DFT results

Task: estimate the rVV10 result for an As-on-Te substitution (site 1 of 4) in WSTe (P1) (substituted fraction x = 1/8) (remark: doubtful: it relaxed to a cell whose proportions differ from the given one's by over 8%).
Answer: calculated largest energy gap near the Fermi level 0.522 eV and calculated energy separation between the highest filled and lowest empty states 0.000 eV

Task: estimate the r²SCAN result for a neutral W-on-vanadium antisite defect in V4W5 (I4/mmm) (27-site supercell).
Answer: DOS near EF (about ±0.4 eV) 0.717 states/eV per atom

Task: estimate the r²SCAN+D3(BJ)-ATM result for MgY4Zn2Al (R-3m).
Answer: DOS near EF (about ±0.2 eV) 0.860 states/eV per atom

Task: estimate the GAM result for ordered Mo0.5W0.5Fe3Si2 (I4/mmm).
Answer: calculated energy gap 0.00 eV